{"formula": "niobium mononitride (NbN)", "sg": "P-6m2, no. 187", "case": "Na_Nb defect", "xc": "r²SCAN", "remark": "a structure wasn't relaxed in its final electronic state", "net Bader charge of sodium [e]": 0.80, "local magnetic moment on Na [μB]": 0.02, "V_rel [Å^3]": 0.1, "minimum Na-N distance [Å]": 2.33, "minimum Na-Nb distance [Å]": 2.82}
{"formula": "single interstitial Na atom in a-Ru50Ti50", "case": "relaxed from the largest voids, mean over sites", "xc": "r²SCAN", "remark": "a learned potential made the glass", "QTAIM charge of Na at the saddle point of the hop with the smallest migration barrier [e]": 0.70, "Bader volume of Na at the saddle point of the lowest-barrier hop [Å^3]": 7.2, "magnetic moment of Na at the saddle point of the jump with the lowest migration barrier [μB]": 0, "minimum Na–neighbour separation at the saddle point of the most facile hop [Å]": 2.51}
{"formula": "elemental silver (Ag)", "sg": "Fm-3m, no. 225", "case": "Na_Ag defect", "xc": "r²SCAN", "net Bader charge of sodium [e]": 0.77, "local magnetic moment on Na [μB]": 0, "V_rel [Å^3]": 3.5, "minimum Na-Ag distance [Å]": 2.93}